Calculated properties

Q: What does optB88-vdW//r²SCAN+rVV10 give for the reaction O-H* + Mo(MeCp)(CO)2(NO) → O-Mo(CO)2(NO)* + MeCpH (Mo(MeCp)(CO)2(NO) = dicarbonyl(methylcyclopentadienyl)(nitrosyl)molybdenum) on methylated amorphous SiO2 (a model of SiOCH), with 2.8 Si-CH3 and 1.4 OH per nm² (1.45 nm² cell) (remark: r2SCAN+rVV10 missed its lab check on barriers; one patch of a glass that a learned potential made; the slab may have a lower form)?
A: The ΔE‡ (from the adsorbed state) is 1.35 eV and the transition-state energy referenced to the reactants at infinite separation is 0.31 eV.

Task: estimate the r²SCAN+rVV10 result for the etch step F(g) → F (on its neighbour Si), with the surface's Si-Si parted (the first reaction of F• near the Ge-Si back bond of (*Si)2GeF2; once the site has reacted with 1 F2; Ge in place of the reacting Si atom) on dimer-reconstructed Si(100)-(2×1) surface with each dimer atom capped by one F (1.18 nm² surface cell) (remark: this method missed its lab check on barriers; another bond may react more easily; no saddle was found; semilocal DFT tends to lower or remove radicals' barriers).
Answer: transition-state energy relative to the initial state of the path 0.00 eV